Relaxed structures from a DFT study of Si on Ge's site in Ge4SeS3 (P-1)

They can include metastable forms and reference structures, such as a clean host or a free molecule. Learned potentials proposed many of the starting structures, and made any amorphous part.

A periodic cell (Ge31S24Se8Si), relaxed in r2SCAN+rVV10:
64
Lattice="2.3529 -11.3034 -0.0003 -11.5463 -0.0593 -0.0006 -3.515 2.8268 -10.6645" pbc="T T T"
Ge -6.846 -7.429 -9.411
Ge -1.08 -7.396 -9.395
Ge -4.52 -4.597 -9.392
Ge -8.023 -1.774 -9.425
Ge -2.268 -1.739 -9.45
Ge -11.47 1.01 -9.358
Ge -5.699 1.039 -9.37
Ge -10.291 -4.638 -9.339
S -9.222 -7.872 -9.068
S -3.45 -7.843 -9.078
S -6.9 -5.011 -9.064
S -10.398 -2.223 -9.08
S -4.637 -2.183 -9.085
S -13.864 0.611 -9.069
S -8.091 0.645 -9.071
S -12.698 -5.023 -9.019
S -9.75 -5.03 -6.986
S -3.892 -4.995 -7.031
Se -1.748 -2.207 -6.962
S -10.943 0.601 -7
S -5.167 0.652 -7.008
Se -6.331 -7.792 -6.921
Se -0.578 -7.773 -6.908
Se -7.529 -2.145 -6.934
Si -1.647 -4.635 -6.798
Ge -9.608 -7.437 -6.694
Ge -3.809 -7.418 -6.707
Ge -7.382 -4.669 -6.694
Ge -10.784 -1.807 -6.711
Ge -5.019 -1.748 -6.709
Ge -8.565 0.977 -6.697
Ge -2.789 1.007 -6.7
Ge -9.925 -9.542 -3.964
Ge -4.143 -9.512 -3.963
Ge -1.925 -6.734 -3.992
Ge -11.111 -3.887 -4.001
Ge -5.325 -3.855 -3.959
Ge -8.869 -1.134 -3.955
Ge -7.7 -6.778 -3.948
Ge -3.104 -1.101 -3.949
Se -10.966 -6.408 -3.755
S -7.551 -9.182 -3.661
S -1.775 -9.15 -3.664
Se -5.19 -6.38 -3.732
S -8.725 -3.534 -3.667
S -2.954 -3.501 -3.652
Se -12.137 -0.764 -3.74
Se -6.358 -0.732 -3.737
S -4.621 -9.177 -1.593
S 1.145 -9.14 -1.592
S -8.093 -6.346 -1.578
S -2.308 -6.314 -1.6
S -5.801 -3.525 -1.592
S -0.031 -3.494 -1.603
S -9.254 -0.699 -1.585
S -3.481 -0.661 -1.577
Ge -7.015 -9.581 -1.305
Ge -1.249 -9.543 -1.31
Ge -10.474 -6.778 -1.271
Ge -8.197 -3.923 -1.312
Ge -2.419 -3.896 -1.3
Ge -11.631 -1.141 -1.256
Ge -4.676 -6.758 -1.247
Ge -5.858 -1.106 -1.245

A periodic cell (Ge31S24Se8Si, charge +2), relaxed in r2SCAN+rVV10:
64
Lattice="2.3529 -11.3034 -0.0003 -11.5463 -0.0593 -0.0006 -3.515 2.8268 -10.6645" pbc="T T T"
Ge -8.006 -1.775 -9.454
Ge -2.257 -1.775 -9.451
Ge -12.575 -7.533 -9.44
Ge -6.783 -7.459 -9.398
Ge -10.202 -4.649 -9.357
Ge -4.506 -4.589 -9.426
Ge -5.688 0.99 -9.37
Ge -11.447 0.957 -9.341
S -3.392 -7.88 -9.072
S -8.079 0.622 -9.064
S -9.157 -7.914 -9.049
S -12.593 -5.089 -8.973
S -6.839 -5.036 -9.018
S -10.355 -2.252 -9.047
S -4.597 -2.219 -9.04
S -13.844 0.545 -9.028
S -3.836 -5.064 -7.05
Se -0.536 -7.803 -6.96
S -9.711 -5.076 -7.026
Se -7.51 -2.167 -6.96
S -10.918 0.538 -6.981
S -5.178 0.627 -6.996
Se -6.265 -7.821 -6.915
Si -1.691 -4.628 -6.874
Se -1.691 -2.275 -6.934
Ge -9.563 -7.485 -6.699
Ge -3.745 -7.501 -6.724
Ge -10.717 -1.856 -6.677
Ge -8.534 0.937 -6.678
Ge -7.365 -4.673 -6.65
Ge -5.034 -1.756 -6.63
Ge -2.805 0.982 -6.643
Ge -9.924 -9.533 -3.975
Ge -4.162 -9.477 -3.982
Ge -7.717 -6.774 -3.975
Ge -1.925 -6.681 -4.038
Ge -11.141 -3.884 -4.002
Ge -5.381 -3.834 -3.942
Ge -8.918 -1.086 -3.934
Ge -3.146 -1.049 -3.927
S -7.557 -9.163 -3.656
S -1.794 -9.079 -3.701
Se -10.987 -6.393 -3.733
Se -5.232 -6.349 -3.692
Se -12.167 -0.755 -3.736
Se -6.396 -0.703 -3.745
S -8.778 -3.495 -3.644
S -3.028 -3.444 -3.612
S -2.364 -6.26 -1.666
S -4.629 -9.139 -1.606
S 1.117 -9.112 -1.59
S -8.148 -6.332 -1.601
S -5.897 -3.491 -1.6
S -0.097 -3.475 -1.643
S -9.292 -0.688 -1.576
S -3.538 -0.613 -1.576
Ge -7.019 -9.559 -1.297
Ge -1.279 -9.489 -1.325
Ge 1.04 -6.713 -1.262
Ge -8.268 -3.922 -1.3
Ge -2.464 -3.861 -1.291
Ge -0.128 -1.058 -1.26
Ge -4.696 -6.737 -1.228
Ge -5.921 -1.06 -1.249

A periodic cell (Ge31S24Se8Si, charge +1, atomic moments summing to 0.6 μB), relaxed in r2SCAN+rVV10 with forces of up to 0.18 eV/Å left:
64
Lattice="2.3529 -11.3034 -0.0003 -11.5463 -0.0593 -0.0006 -3.515 2.8268 -10.6645" pbc="T T T"
Ge -2.278 -1.757 -9.452
Ge -1.081 -7.493 -9.438
Ge -6.833 -7.447 -9.423
Ge -10.21 -4.637 -9.358
Ge -4.548 -4.59 -9.433
Ge -8.011 -1.775 -9.434
Ge -5.704 1 -9.375
Ge -11.452 0.97 -9.348
S -9.2 -7.903 -9.058
S -3.443 -7.871 -9.082
S -12.664 -5.066 -9.079
S -6.898 -5.011 -9.056
S -10.382 -2.235 -9.071
S -4.628 -2.199 -9.076
S -8.09 0.639 -9.069
S -13.853 0.579 -9.036
S -9.747 -5.05 -7.009
S -3.901 -5.04 -6.996
Si -1.783 -4.541 -7.041
S -10.935 0.561 -6.991
S -5.18 0.632 -7.001
Se -6.311 -7.803 -6.929
Se -0.577 -7.75 -6.936
Se -1.729 -2.217 -6.88
Se -7.527 -2.142 -6.924
Ge -9.593 -7.458 -6.699
Ge -3.792 -7.499 -6.708
Ge -7.378 -4.659 -6.671
Ge -10.714 -1.836 -6.692
Ge -5.035 -1.761 -6.671
Ge -8.55 0.959 -6.686
Ge -2.817 1.01 -6.665
Ge -9.916 -9.538 -3.958
Ge -4.157 -9.495 -3.963
Ge -7.699 -6.769 -3.953
Ge -1.91 -6.708 -3.976
Ge -11.106 -3.897 -3.969
Ge -5.338 -3.841 -3.94
Ge -8.879 -1.107 -3.95
Ge -3.115 -1.059 -3.923
S -7.545 -9.169 -3.653
S -1.781 -9.107 -3.678
Se -10.951 -6.417 -3.746
Se -5.192 -6.367 -3.735
S -8.74 -3.513 -3.665
Se -12.143 -0.758 -3.725
Se -6.368 -0.716 -3.733
S -2.97 -3.455 -3.639
S -4.619 -9.165 -1.594
S 1.146 -9.135 -1.583
S -8.096 -6.341 -1.578
S -2.32 -6.289 -1.61
S -5.829 -3.509 -1.58
S -0.031 -3.488 -1.601
S -9.257 -0.688 -1.583
S -3.506 -0.625 -1.57
Ge -7.007 -9.566 -1.304
Ge -1.252 -9.503 -1.317
Ge -10.466 -6.777 -1.268
Ge -4.682 -6.741 -1.258
Ge -8.218 -3.914 -1.309
Ge -2.425 -3.869 -1.301
Ge -11.623 -1.128 -1.251
Ge -5.881 -1.08 -1.237

A periodic cell (Ge31S24Se8Si), relaxed in r2SCAN+rVV10:
64
Lattice="2.3529 -11.3034 -0.0003 -11.5463 -0.0593 -0.0006 -3.515 2.8268 -10.6645" pbc="T T T"
Ge -6.848 -7.419 -9.447
Si -1.114 -7.365 -9.362
Ge -10.277 -4.667 -9.376
Ge -4.526 -4.604 -9.373
Ge -8.03 -1.777 -9.436
Ge -2.256 -1.756 -9.438
Ge -11.462 1.011 -9.391
Ge -5.668 1.041 -9.378
S -9.213 -7.868 -9.108
S -3.351 -7.812 -9.067
S -12.687 -5.14 -9.071
S -6.915 -5.002 -9.076
S -10.409 -2.244 -9.091
S -4.634 -2.185 -9.088
S -13.857 0.597 -9.101
S -8.067 0.654 -9.087
Se -6.338 -7.804 -6.957
Se -0.571 -7.78 -7.003
S -9.756 -5.041 -7.018
S -3.991 -4.994 -7.007
S -10.928 0.613 -7.031
S -5.158 0.644 -7.019
Se -7.533 -2.147 -6.941
Se -1.749 -2.128 -6.944
Ge -9.605 -7.444 -6.739
Ge -3.838 -7.391 -6.687
Ge -7.385 -4.667 -6.703
Ge -1.62 -4.647 -6.686
Ge -10.785 -1.789 -6.72
Ge -5.022 -1.758 -6.715
Ge -8.555 0.977 -6.716
Ge -2.784 0.999 -6.733
Ge -9.921 -9.546 -3.975
Ge -4.148 -9.513 -3.958
Ge -7.7 -6.789 -3.955
Ge -1.92 -6.751 -3.955
Ge -11.105 -3.881 -3.95
Ge -5.321 -3.857 -3.961
Ge -8.885 -1.115 -3.935
Ge -3.084 -1.094 -3.946
Se -10.956 -6.411 -3.754
S -7.553 -9.184 -3.654
S -1.769 -9.153 -3.675
Se -5.185 -6.384 -3.745
S -8.73 -3.521 -3.658
S -2.945 -3.5 -3.657
Se -12.127 -0.758 -3.714
Se -6.367 -0.73 -3.732
S -4.613 -9.177 -1.591
S 1.154 -9.152 -1.605
S -8.085 -6.348 -1.587
S -2.302 -6.321 -1.589
S -5.799 -3.525 -1.591
S -0.02 -3.492 -1.585
S -9.262 -0.68 -1.558
S -3.48 -0.663 -1.577
Ge -7.029 -9.573 -1.27
Ge -1.236 -9.545 -1.317
Ge -10.462 -6.797 -1.267
Ge -4.678 -6.766 -1.257
Ge -8.191 -3.928 -1.305
Ge -2.401 -3.897 -1.303
Ge -11.631 -1.101 -1.182
Ge -5.854 -1.106 -1.245

A periodic cell (Ge31S24Se8Si, charge +2), relaxed in r2SCAN+rVV10:
64
Lattice="2.3529 -11.3034 -0.0003 -11.5463 -0.0593 -0.0006 -3.515 2.8268 -10.6645" pbc="T T T"
Ge -6.798 -7.424 -9.509
Ge -2.239 -1.793 -9.467
Ge -10.25 -4.691 -9.406
Ge -4.544 -4.598 -9.428
Ge -7.977 -1.838 -9.442
Ge -11.37 0.956 -9.376
Ge -5.579 0.979 -9.385
Si -1.14 -7.315 -9.345
S -9.11 -7.924 -9.068
S -3.27 -7.851 -9.076
S -12.669 -5.176 -9.091
S -6.903 -5.033 -9.076
S -10.382 -2.286 -9.112
S -4.63 -2.189 -9.098
S -13.768 0.559 -9.083
S -7.964 0.61 -9.091
Se -0.465 -7.836 -7.115
S -9.741 -5.088 -7.056
Se -6.237 -7.841 -7.027
S -3.98 -5.033 -7.038
Se -1.739 -2.156 -6.956
S -10.838 0.553 -7.034
S -5.093 0.601 -7.049
Se -7.525 -2.17 -6.932
Ge -9.518 -7.465 -6.724
Ge -3.786 -7.394 -6.67
Ge -7.381 -4.69 -6.692
Ge -10.753 -1.859 -6.736
Ge -5 -1.811 -6.715
Ge -8.46 0.942 -6.738
Ge -2.716 0.934 -6.743
Ge -1.649 -4.657 -6.65
Ge -9.926 -9.538 -3.992
Ge -4.213 -9.504 -3.969
Ge -8.868 -1.115 -3.989
Ge -3.069 -1.08 -3.976
Ge -7.752 -6.752 -3.922
Ge -1.997 -6.687 -3.927
Ge -11.111 -3.832 -3.927
Ge -5.332 -3.829 -3.947
Se -11.027 -6.376 -3.752
Se -5.243 -6.363 -3.728
S -8.725 -3.508 -3.655
S -2.94 -3.477 -3.656
Se -6.365 -0.707 -3.724
S -1.854 -9.088 -3.647
Se -12.127 -0.723 -3.634
S -7.597 -9.137 -3.533
S 1.06 -9.098 -1.661
S -4.709 -9.153 -1.592
S -8.158 -6.332 -1.584
S -2.379 -6.294 -1.574
S -5.8 -3.508 -1.578
S -9.233 -0.698 -1.579
S -3.496 -0.63 -1.612
S -0.024 -3.458 -1.536
Ge -1.277 -9.534 -1.323
Ge -4.758 -6.73 -1.25
Ge 1.007 -6.696 -1.285
Ge -8.209 -3.899 -1.292
Ge -2.437 -3.851 -1.294
Ge -7.045 -9.642 -1.206
Ge -5.846 -1.092 -1.231
Ge -11.57 -1.094 -1.145

A periodic cell (Ge31S24Se8Si, charge +1, atomic moments summing to 0.7 μB), relaxed in r2SCAN+rVV10 with forces of up to 0.12 eV/Å left:
64
Lattice="2.3529 -11.3034 -0.0003 -11.5463 -0.0593 -0.0006 -3.515 2.8268 -10.6645" pbc="T T T"
Ge -6.836 -7.417 -9.485
Ge -2.261 -1.762 -9.456
Ge -10.264 -4.681 -9.39
Ge -4.548 -4.597 -9.404
Ge -8.012 -1.8 -9.439
Ge -11.425 0.989 -9.381
Ge -5.627 1.003 -9.38
Si -1.143 -7.335 -9.344
S -9.173 -7.893 -9.083
S -3.309 -7.837 -9.065
S -12.687 -5.166 -9.088
S -6.923 -5.012 -9.075
S -10.404 -2.264 -9.108
S -4.643 -2.183 -9.094
S -13.821 0.59 -9.092
S -8.02 0.638 -9.093
Se -0.518 -7.814 -7.069
Se -6.286 -7.829 -6.998
S -9.756 -5.057 -7.035
S -3.989 -5.007 -7.022
Se -1.748 -2.14 -6.954
S -10.88 0.589 -7.03
S -5.129 0.627 -7.033
Se -7.534 -2.156 -6.937
Ge -9.564 -7.446 -6.725
Ge -3.818 -7.384 -6.662
Ge -7.389 -4.676 -6.695
Ge -1.639 -4.651 -6.667
Ge -10.771 -1.82 -6.733
Ge -5.017 -1.78 -6.714
Ge -8.503 0.956 -6.725
Ge -2.754 0.959 -6.736
Ge -9.932 -9.538 -3.983
Ge -4.197 -9.504 -3.968
Ge -5.325 -3.84 -3.954
Ge -8.88 -1.12 -3.962
Ge -3.074 -1.094 -3.961
Ge -7.729 -6.767 -3.93
Ge -1.969 -6.706 -3.922
Ge -11.113 -3.849 -3.932
Se -10.995 -6.387 -3.759
S -1.827 -9.113 -3.673
Se -5.211 -6.37 -3.74
S -8.732 -3.521 -3.657
S -2.941 -3.496 -3.654
Se -12.13 -0.738 -3.664
Se -6.37 -0.715 -3.733
S -7.579 -9.159 -3.598
S -4.659 -9.162 -1.591
S 1.103 -9.123 -1.631
S -8.119 -6.341 -1.578
S -2.335 -6.307 -1.561
S -5.799 -3.518 -1.582
S -9.242 -0.689 -1.569
S -3.489 -0.642 -1.597
S -0.02 -3.474 -1.546
Ge -1.263 -9.532 -1.333
Ge -4.719 -6.744 -1.252
Ge 1.043 -6.713 -1.284
Ge -8.197 -3.914 -1.298
Ge -2.416 -3.872 -1.291
Ge -7.039 -9.602 -1.241
Ge -11.597 -1.093 -1.155
Ge -5.852 -1.099 -1.246

A periodic cell (Ge31S24Se8Si), relaxed in r2SCAN+rVV10:
64
Lattice="2.3529 -11.3034 -0.0003 -11.5463 -0.0593 -0.0006 -3.515 2.8268 -10.6645" pbc="T T T"
Ge -6.836 -7.425 -9.468
Ge -1.08 -7.402 -9.406
Ge -10.293 -4.64 -9.37
Ge -4.516 -4.638 -9.424
Ge -8.024 -1.774 -9.423
Ge -2.268 -1.749 -9.424
Ge -11.47 1.021 -9.365
Ge -5.688 1.049 -9.353
S -9.234 -7.87 -9.093
S -3.453 -7.839 -9.077
S -12.684 -5.043 -9.08
S -6.902 -5.019 -9.103
S -10.4 -2.217 -9.092
S -4.634 -2.19 -9.095
S -13.862 0.612 -9.078
S -8.081 0.645 -9.079
S -9.75 -5.038 -7.018
S -3.991 -5.011 -7.031
S -10.933 0.617 -7.009
S -5.159 0.643 -6.998
Se -6.349 -7.796 -6.946
Se -0.578 -7.775 -6.918
Se -7.522 -2.157 -6.935
Se -1.755 -2.123 -6.936
Ge -9.605 -7.44 -6.727
Ge -3.84 -7.405 -6.711
Ge -7.372 -4.683 -6.726
Ge -1.628 -4.65 -6.712
Ge -10.786 -1.786 -6.722
Ge -5.009 -1.765 -6.73
Ge -8.56 0.989 -6.71
Ge -2.787 1.005 -6.71
Ge -9.933 -9.555 -3.996
Ge -11.089 -3.885 -3.973
Ge -5.326 -3.856 -3.958
Ge -8.872 -1.131 -3.962
Ge -3.09 -1.095 -3.984
Ge -4.138 -9.511 -3.938
Ge -7.703 -6.775 -3.946
Ge -1.92 -6.753 -3.925
Se -10.958 -6.41 -3.74
Se -5.189 -6.381 -3.715
S -8.717 -3.531 -3.659
S -2.952 -3.49 -3.651
Se -12.13 -0.771 -3.737
Se -6.364 -0.729 -3.728
S -7.571 -9.179 -3.643
S -1.751 -9.165 -3.584
S -4.627 -9.178 -1.577
S 1.039 -9.166 -1.625
S -8.101 -6.357 -1.573
S -2.304 -6.308 -1.561
S -5.791 -3.507 -1.587
S -0.016 -3.504 -1.598
S -9.249 -0.697 -1.589
S -3.488 -0.558 -1.606
Si -1.213 -9.573 -1.378
Ge -7.014 -9.581 -1.289
Ge 1.056 -6.72 -1.252
Ge -8.188 -3.927 -1.296
Ge -2.41 -3.893 -1.293
Ge -4.682 -6.756 -1.222
Ge -11.62 -1.145 -1.242
Ge -5.87 -1.082 -1.241

A periodic cell (Ge31S24Se8Si, charge +2), relaxed in r2SCAN+rVV10:
64
Lattice="2.3529 -11.3034 -0.0003 -11.5463 -0.0593 -0.0006 -3.515 2.8268 -10.6645" pbc="T T T"
Ge -6.811 -7.345 -9.558
Ge -4.59 -4.62 -9.466
Ge -12.578 -7.475 -9.401
Ge -10.308 -4.648 -9.364
Ge -8.011 -1.796 -9.418
Ge -2.237 -1.789 -9.412
Ge -11.382 0.992 -9.367
Ge -5.608 1.008 -9.317
S -9.131 -7.88 -9.107
S -6.946 -4.996 -9.09
S -10.404 -2.226 -9.088
S -4.636 -2.198 -9.125
S -13.779 0.589 -9.078
S -8.005 0.626 -9.059
S -3.354 -7.887 -9.024
S -12.678 -5.079 -9.045
Se -6.287 -7.821 -7.093
S -4.008 -5.038 -7.111
S -9.75 -5.073 -7.004
S -10.882 0.592 -7.02
S -5.092 0.6 -6.989
Se -0.487 -7.809 -6.939
Se -7.525 -2.154 -6.919
Se -1.759 -2.133 -6.909
Ge -9.528 -7.457 -6.723
Ge -3.824 -7.403 -6.695
Ge -7.389 -4.679 -6.674
Ge -1.663 -4.662 -6.69
Ge -10.764 -1.821 -6.725
Ge -4.997 -1.822 -6.736
Ge -8.512 0.977 -6.722
Ge -2.715 0.973 -6.722
Ge -3.034 -1.113 -4.058
Ge -9.971 -9.564 -3.998
Ge -11.102 -3.85 -3.957
Ge -8.873 -1.108 -3.982
Ge -4.222 -9.496 -3.934
Ge -7.815 -6.716 -3.901
Ge -2.01 -6.668 -3.876
Ge -5.343 -3.8 -3.93
Se -11.04 -6.387 -3.696
Se -5.289 -6.337 -3.724
S -8.716 -3.505 -3.658
Se -12.129 -0.746 -3.67
Se -6.374 -0.693 -3.679
S -7.663 -9.118 -3.583
S -2.945 -3.48 -3.631
S -1.86 -9.093 -3.441
S -4.743 -9.114 -1.607
S 0.955 -9.132 -1.585
S -0.004 -3.5 -1.569
S -9.254 -0.679 -1.591
S -3.494 -0.554 -1.596
S -8.212 -6.316 -1.546
S -2.415 -6.267 -1.543
S -5.807 -3.456 -1.548
Si -1.168 -9.673 -1.397
Ge -8.236 -3.864 -1.286
Ge -2.419 -3.846 -1.25
Ge -7.07 -9.59 -1.237
Ge -4.806 -6.692 -1.235
Ge 0.955 -6.652 -1.217
Ge -5.879 -1.055 -1.207
Ge -11.586 -1.152 -1.149

A periodic cell (Ge31S24Se8Si, charge +1, atomic moments summing to 0.7 μB), relaxed in r2SCAN+rVV10 with forces of up to 0.11 eV/Å left:
64
Lattice="2.3529 -11.3034 -0.0003 -11.5463 -0.0593 -0.0006 -3.515 2.8268 -10.6645" pbc="T T T"
Ge -6.819 -7.375 -9.51
Ge -1.042 -7.419 -9.382
Ge -10.303 -4.645 -9.356
Ge -4.572 -4.627 -9.442
Ge -8.02 -1.785 -9.414
Ge -2.249 -1.775 -9.416
Ge -11.416 1.001 -9.36
Ge -5.638 1.021 -9.319
S -9.177 -7.876 -9.103
S -6.943 -4.995 -9.084
S -10.404 -2.221 -9.078
S -4.634 -2.192 -9.112
S -13.816 0.594 -9.085
S -8.039 0.636 -9.064
S -3.391 -7.869 -9.044
S -12.681 -5.066 -9.05
S -4.01 -5.024 -7.072
Se -6.322 -7.801 -7.012
S -9.757 -5.061 -7.001
S -10.907 0.602 -7.006
S -5.116 0.614 -6.98
Se -0.526 -7.798 -6.904
Se -7.524 -2.145 -6.921
Se -1.757 -2.126 -6.917
Ge -9.559 -7.456 -6.724
Ge -3.837 -7.403 -6.702
Ge -7.388 -4.673 -6.689
Ge -1.656 -4.655 -6.697
Ge -10.772 -1.806 -6.714
Ge -4.999 -1.801 -6.733
Ge -8.534 0.991 -6.716
Ge -2.737 0.982 -6.722
Ge -9.96 -9.563 -3.99
Ge -11.1 -3.867 -3.964
Ge -8.872 -1.113 -3.972
Ge -3.048 -1.102 -4.029
Ge -4.204 -9.496 -3.927
Ge -7.783 -6.734 -3.913
Ge -1.985 -6.683 -3.89
Ge -5.34 -3.821 -3.938
Se -11.014 -6.399 -3.717
Se -5.26 -6.352 -3.722
S -8.717 -3.513 -3.658
Se -12.124 -0.76 -3.694
Se -6.368 -0.704 -3.704
S -7.631 -9.136 -3.609
S -2.949 -3.479 -3.632
S -1.825 -9.107 -3.512
S -4.701 -9.136 -1.585
S 0.988 -9.133 -1.59
S -8.168 -6.322 -1.55
S -5.805 -3.471 -1.564
S -0.006 -3.501 -1.582
S -9.252 -0.688 -1.589
S -3.499 -0.557 -1.597
S -2.369 -6.282 -1.541
Si -1.174 -9.642 -1.424
Ge -7.057 -9.583 -1.251
Ge -8.222 -3.879 -1.288
Ge -2.413 -3.86 -1.261
Ge -4.762 -6.71 -1.231
Ge 0.991 -6.661 -1.229
Ge -11.597 -1.148 -1.175
Ge -5.891 -1.057 -1.221

A periodic cell (Ge31S24Se8Si, charge +2), relaxed in r2SCAN+rVV10 with forces of up to 0.11 eV/Å left:
64
Lattice="2.3529 -11.3034 -0.0003 -11.5463 -0.0593 -0.0006 -3.515 2.8268 -10.6645" pbc="T T T"
Ge -2.319 -1.724 -9.474
Ge -6.815 -7.401 -9.401
Ge -1.129 -7.388 -9.366
Ge -8.034 -1.756 -9.394
Ge -11.483 1.044 -9.353
Ge -10.325 -4.633 -9.324
Ge -4.537 -4.618 -9.33
Ge -5.709 1.105 -9.312
S -9.22 -7.857 -9.088
S -4.66 -2.158 -9.094
S -13.87 0.633 -9.089
S -3.479 -7.8 -8.996
S -12.719 -5.035 -9.015
S -6.939 -4.987 -9.02
S -10.407 -2.207 -9.027
S -8.099 0.67 -9.029
S -9.78 -5.047 -6.967
S -4.031 -4.968 -6.963
S -5.179 0.665 -6.976
Se -6.381 -7.774 -6.899
Se -0.576 -7.771 -6.888
Se -7.538 -2.127 -6.903
Se -1.737 -2.137 -6.903
S -10.896 0.593 -6.906
Ge -9.613 -7.432 -6.733
Ge -7.396 -4.662 -6.657
Ge -1.657 -4.672 -6.662
Ge -5.037 -1.747 -6.736
Ge -8.479 1.026 -6.669
Ge -2.822 1.03 -6.741
Ge -3.884 -7.367 -6.637
Ge -10.738 -1.859 -6.649
Ge -9.54 -9.777 -4.665
Ge -2.822 -1.356 -4.496
Ge -11.035 -3.881 -3.972
Ge -5.288 -3.837 -3.95
Ge -8.858 -1.156 -3.966
Ge -4.346 -9.503 -3.928
Ge -7.716 -6.777 -3.924
Ge -1.947 -6.546 -3.905
Se -10.978 -6.418 -3.75
Se -12.024 -0.84 -3.755
Se -6.362 -0.688 -3.756
S -7.422 -9.197 -3.68
S -1.803 -9.099 -3.718
Se -5.225 -6.343 -3.669
S -2.857 -3.624 -3.684
S -8.661 -3.547 -3.663
Si -0.746 -9.93 -2.142
S -4.622 -9.152 -1.562
S -8.148 -6.364 -1.56
S 0.055 -3.522 -1.559
S -5.767 -3.436 -1.587
S -9.189 -0.735 -1.564
S -3.495 -0.557 -1.561
S 1.015 -9.111 -1.517
S -2.305 -6.318 -1.523
Ge -6.997 -9.623 -1.255
Ge 0.99 -6.6 -1.268
Ge -8.162 -3.918 -1.308
Ge -2.357 -3.888 -1.266
Ge -5.958 -1.011 -1.286
Ge -4.702 -6.721 -1.178
Ge -11.556 -1.162 -1.171

A periodic cell (Ge71S54Se18Si, charge +1, atomic moments summing to 0.7 μB), relaxed in r2SCAN+rVV10:
144
Lattice="6.8548 8.5378 -10.6638 6.9353 8.5062 10.6651 10.3842 -8.4173 -10.6642" pbc="T T T"
Se 17.804 0.824 -17.586
Ge 14.545 1.182 -17.386
Ge 14.206 -0.885 -14.604
Ge 16.435 1.906 -14.573
Ge 13.051 4.772 -14.634
Ge 18.83 4.801 -14.635
Se 14.359 -3.403 -14.377
Se 13.169 2.245 -14.396
Se 18.942 2.268 -14.377
S 15.422 5.129 -14.326
S 21.2 5.15 -14.321
S 16.589 -0.519 -14.212
S 11.457 -3.389 -12.25
S 13.702 -0.555 -12.266
S 12.563 5.091 -12.268
S 18.338 5.114 -12.271
S 10.265 2.264 -12.244
S 16.027 2.312 -12.232
Ge 11.323 -0.969 -11.961
Ge 10.173 4.688 -11.969
Ge 15.944 4.734 -11.967
Ge 13.648 1.869 -11.91
Ge 12.512 7.508 -11.9
Ge 18.286 7.531 -11.91
Ge 15.083 -1.608 -9.5
Ge 10.463 -7.324 -9.413
Ge 12.803 -4.497 -9.373
Ge 9.282 -1.668 -9.426
Ge 11.606 1.155 -9.37
Ge 17.364 1.156 -9.432
Ge 8.107 3.981 -9.422
Ge 13.873 4.019 -9.426
Ge 19.651 4.036 -9.43
Ge 10.435 6.798 -9.361
Ge 16.206 6.828 -9.367
Ge 21.981 6.858 -9.365
S 10.417 -4.904 -9.069
S 12.71 -2.076 -9.113
S 9.224 0.75 -9.062
S 14.992 0.783 -9.086
S 11.504 3.575 -9.088
S 17.283 3.583 -9.111
S 8.045 6.398 -9.062
S 13.817 6.432 -9.061
S 19.595 6.452 -9.071
S 10.335 9.22 -9.084
S 16.108 9.247 -9.079
S 21.881 9.279 -9.088
S 7.549 -4.949 -7.006
Se 15.571 -2.025 -7.001
S 6.368 0.706 -7.012
S 12.146 0.73 -7.018
S 5.193 6.353 -7.007
S 10.961 6.387 -7.004
S 16.741 6.399 -7.015
Se 9.798 -2.06 -6.948
Se 8.599 3.592 -6.934
Se 14.373 3.62 -6.941
Se 20.145 3.644 -6.946
Se 13.191 9.277 -6.929
Se 18.968 9.301 -6.931
Ge 9.919 -4.581 -6.704
Ge 6.532 -1.696 -6.715
Ge 12.308 -1.672 -6.74
Ge 8.733 1.066 -6.697
Ge 14.511 1.096 -6.706
Ge 5.334 3.944 -6.73
Ge 11.11 3.981 -6.721
Ge 16.884 3.992 -6.738
Ge 7.56 6.715 -6.706
Ge 13.329 6.752 -6.695
Ge 19.103 6.772 -6.704
Ge 9.934 9.632 -6.724
Ge 15.705 9.646 -6.71
Ge 5.03 1.894 -3.957
Ge 10.819 1.897 -3.973
Ge 16.581 1.928 -3.969
Ge 7.288 4.631 -4.008
Ge 13.033 4.659 -3.952
Ge 9.622 7.526 -4.008
Ge 15.386 7.575 -3.97
Ge 14.21 13.234 -3.961
Ge 8.432 -1.004 -3.949
Ge 14.203 -0.981 -3.948
Ge 18.785 4.699 -3.949
Ge 11.814 10.324 -3.929
Ge 17.597 10.36 -3.943
Se 5.164 -0.628 -3.719
Se 10.945 -0.627 -3.736
Se 16.714 -0.599 -3.734
S 13.184 2.258 -3.663
S 18.949 2.297 -3.652
Se 9.772 5.022 -3.716
Se 15.536 5.052 -3.728
S 17.746 7.955 -3.655
Se 14.324 10.704 -3.715
S 16.58 13.608 -3.655
S 7.4 2.253 -3.639
S 11.954 7.92 -3.626
S 2.25 -0.619 -1.568
S 8.032 -0.593 -1.577
S 13.804 -0.573 -1.582
S 4.545 2.234 -1.585
S 10.332 2.208 -1.599
S 16.093 2.251 -1.604
S 12.638 5.069 -1.579
S 6.843 5.167 -1.605
S 9.004 7.855 -1.615
S 14.889 7.898 -1.603
S 11.394 10.726 -1.562
S 13.721 13.558 -1.593
Si 6.817 7.4 -1.422
Ge 2.147 1.803 -1.294
Ge 7.947 1.818 -1.28
Ge 13.708 1.846 -1.303
Ge 12.518 7.483 -1.271
Ge 11.33 13.161 -1.298
Ge 4.456 4.646 -1.238
Ge 10.281 4.615 -1.212
Ge 16.026 4.665 -1.241
Ge 9.021 10.319 -1.235
Ge 14.832 10.317 -1.234
Ge 13.668 15.978 -1.242
Ge 5.854 1.123 1.246
Ge 11.625 1.148 1.249
Ge 8.204 3.924 1.321
Ge 13.962 3.967 1.306
Ge 10.467 6.782 1.267
Ge 12.776 9.619 1.298
S 5.813 3.539 1.603
S 11.571 3.568 1.606
S 8.11 6.333 1.603
S 13.85 6.388 1.584
S 10.394 9.201 1.599
S 12.672 12.042 1.576
S 2.938 3.499 3.645
S 7.532 9.164 3.6
S 8.716 3.513 3.67
Se 10.962 6.413 3.741
Ge 5.306 3.873 3.958
Ge 11.085 3.885 3.974
Ge 7.684 6.772 3.955
Ge 9.889 9.533 3.955
Ge 9.587 7.479 6.728
